Formula & Space group & Case & Functional & Remark & Zr-91 spin-dipolar hyperfine constant A$_{dip}$ (A∥ = A$_{iso}$ + 2A_dip) [MHz] \\
\hline
baddeleyite (ZrO$_2$) & - & N$_\text{O}$–Nb$_\text{Zr}$ pair, charge -1, spin 1/2, on the O site with 4 Zr at a mean 2.21 Å, about C1 symmetry, nucleus: Zr with 7 O at 2.05 to 2.28 Å, 3.43 Å from the atom with the most spin & PBEsol on HSE06 geometries & hardly checked against measurements for such a metal; the isotropic part lacks core polarization & 0.71 \\
ordered Hf$_{0.5}$Zr$_{0.5}$O$_2$ & #7 & N$_\text{O}$–Y$_\text{Zr}$ pair, polar orthorhombic phase, Hf and Zr in alternate (001) planes, charge +3, spin 1/2, on the O site with 1 Hf and 2 Zr at a mean 2.11 Å, about C1 symmetry, nucleus: Zr with 7 O at 2.07 to 2.36 Å, 3.2 Å from the atom with the most spin & DD-PBE0 on HSE06 geometries & the isotropic part lacks core polarization & -3.00 \\